Computed values

| Compound | Case | Functional | Remark | Result |
|---|---|---|---|---|
| elementary step Ti(CH3C(CH2)CH3)Br3* → TiBr3* + CH3C(CH2)CH3* over γ-TiAl(110) with Al termination | - | RPBE//rev-vdW-DF2 | this method puts whole depositions too far uphill; may include the slab's own magnetism | reaction energy with each species adsorbed separately -0.63 eV |
| Ru(CH3C(O)CC(CH3)O)(acac)(CO)2 adsorbed on Ru/Si-terminated CsCl-type RuSi(110) | acac: acetylacetonate | optB88-vdW//rev-vdW-DF2 | the same calculation in rev-vdW-DF2 missed its lab check | ΔE_form (ref. Ru(s), CH4(g), H2O(g), H2(g)) 12.19 eV |